GGA-PBEsol predicts that the (100) surface of HfO2 (P42/nmc) (10.7 Å film) has an average nearest-neighbor distance ⟨d_NN⟩ of 2.024 Å, a film thickness measured between the outermost atomic centers of 9.362 Å and a minimum distance between any two atoms of 1.994 Å.

GGA-PBEsol predicts that a (001)-oriented surface of cubic MnGe (P2_13, cubic) (4.8 Å film) (remark: doubtful: it includes the strain energy of another functional's geometry) has a γ_surf of 1.59 J/m².

r2SCAN+rVV10 predicts that the (110) surface of Hg2SeTe (Pmc21) (11.6 Å film) (remark: doubtful: it includes the strain energy of another functional's geometry) has a γ_surf of 0.22 J/m².

GGA-PBE gives a film, in (0001) orientation, of Rb3Bi (about 12 Å thick, with K for the outermost Rb) an average nearest-neighbor distance ⟨d_NN⟩ of 3.798 Å, a vertical distance between the top and bottom atoms of 9.368 Å and a nearest-neighbor distance between a substituted site and the rest of the film of 3.822 Å.

GGA-PBEsol gives orthorhombic Ti2CN (Pmmn, orthorhombic) a near-Fermi-level density of states (DOS, window half-width ≈ 0.2 eV) of 0.284 states/eV per atom.

r²SCAN predicts that Al substituting for Sn (site 1 of 2) in a sheet of Sn3Se2S4 (1 in 12) has a calculated largest eigenvalue gap in the neighborhood of the Fermi level of 1.418 eV and a calculated HOMO-LUMO gap of 0.000 eV.

SCAN gives the Mg(Li) defect (next to 1 Bi, 10 Li and 3 Sb) in rhombohedral Li6SbBi (R-3m, rhombohedral) (under -0.5% of biaxial strain in the (0001) plane ({111} on the underlying cubic axes), 1 in 24) (remark: doubtful: it includes the strain energy of another functional's geometry) a substitutional energy of 1.25 eV.

DFT-LDA gives SnSTe (P3m1) a near-Fermi-level density of states (DOS, window half-width ≈ 0.4 eV) of 0.357 states/eV per atom.